Simulation summary

1. Pt1 Ta4 Ti5 [P4/mmm]: EAM (force field) lowest zone-centre optic mode frequency (negative when imaginary) 54.90 cm-1